r2SCAN meta-GGA gives intermetallic TiNbNi$_{2}$Cu (Ama2) a ρ of 7.821 g/cm3, a mean distance to the closest neighbouring atom of 2.446 Å, a cell parameter a of 6.155 Å, a b lattice parameter of 9.421 Å, a c lattice constant of 9.423 Å and an average first-shell bond length around the Ni site of 2.589 Å.
HSE06 hybrid DFT gives Zn$_{3}$PbS$_{2}$Se$_{2}$ (Pmm2) a ρ of 5.226 g/cm3, a mean distance to the closest neighbouring atom of 2.469 Å, a cell parameter a of 4.022 Å, a b lattice parameter of 4.077 Å, a c lattice constant of 12.12 Å and an average of the 4 shortest interatomic distances from the Pb site of 2.876 Å.
r2SCAN meta-GGA gives intermetallic NbRuCoTi (F$\bar{4}$3m) (remark: not the ground state) a ρ of 8.507 g/cm3, a mean distance to the closest neighbouring atom of 2.671 Å, a cell parameter a of 6.170 Å and an average of the 8 shortest interatomic distances from the Ti site of 2.671 Å.
Experiment gives LaC2 (I4/mmm) a density of 5.35 g/cm³ (293 K). DFT (PBEsol) predicts that lanthanum dicarbide (LaC$_{2}$) (C2/m) has a ρ of 5.952 g/cm3, a mean distance to the closest neighbouring atom of 1.730 Å, a cell parameter a of 5.461 Å, a b lattice parameter of 5.406 Å, a c lattice constant of 6.343 Å and an interaxial angle β in the conventional cell of 103.8 degrees.
r2SCAN meta-GGA predicts that Cu$_{2}$GaYO$_{2}$Se$_{2}$ (P4mm) has a ρ of 6.312 g/cm3, a mean distance to the closest neighbouring atom of 2.269 Å, a cell parameter a of 3.765 Å, a c lattice constant of 8.828 Å and an average of the 4 shortest interatomic distances from the Ga site of 2.021 Å.
In the lab, unstrained BaSi2 (orthorhombic BaSi2 type, Pnma) shows a density of 3.54 g/cm³. r2SCAN meta-GGA predicts that cubic barium disilicide ((001) biaxial strain, ε = +1.5%) has a ρ of 4.129 g/cm3, a mean distance to the closest neighbouring atom of 2.767 Å, a shortest Si–neighbor distance in the first coordination shell of 2.460 Å, a maximum distance from Si to its first-shell neighbors of 2.474 Å and a relative change in the (001) interplanar spacing of -1.156 %.
r2SCAN meta-GGA predicts that lead calcium oxide (Pb$_{4}$CaO$_{5}$) (I4/m) has a ρ of 8.503 g/cm3, a mean distance to the closest neighbouring atom of 2.207 Å, a cell parameter a of 9.094 Å, a c lattice constant of 4.481 Å and an average of the 6 shortest interatomic distances from the Pb site of 2.776 Å.
DFT (PBEsol) gives hafnium tantalum chromium nitride (Hf$_{3}$Ta$_{2}$CrN$_{6}$) (P3m1) a ρ of 13.52 g/cm3, a mean distance to the closest neighbouring atom of 2.174 Å, a cell parameter a of 3.020 Å, a c lattice constant of 16.07 Å and an average of the 6 shortest interatomic distances from the Cr site of 2.126 Å.
r2SCAN meta-GGA predicts that SnCdCu$_{2}$S$_{3}$Se (P1) has a ρ of 5.032 g/cm3 and a mean distance to the closest neighbouring atom of 2.364 Å.
r2SCAN meta-GGA gives lead magnesium zinc sulfide (Pb$_{2}$MgZnS$_{4}$) (Pmm2) a ρ of 5.981 g/cm3, a mean distance to the closest neighbouring atom of 2.609 Å, a cell parameter a of 3.792 Å, a b lattice parameter of 5.757 Å, a c lattice constant of 8.043 Å and an average of the 6 shortest interatomic distances from the Zn site of 2.646 Å.
HSE06 hybrid DFT predicts that Cd$_{2}$Ag$_{2}$ScLaSb$_{4}$ (P3m1) has a ρ of 6.853 g/cm3, a mean distance to the closest neighbouring atom of 2.905 Å, a cell parameter a of 4.584 Å, a c lattice constant of 29.60 Å and an average of the 7 shortest interatomic distances from the Sb site of 2.994 Å.
r2SCAN meta-GGA predicts that intermetallic CaCoGa$_{6}$ (P4/mmm) has a ρ of 6.115 g/cm3, a mean distance to the closest neighbouring atom of 2.531 Å, a cell parameter a of 4.130 Å and an average of the 8 shortest interatomic distances from the Co site of 2.447 Å.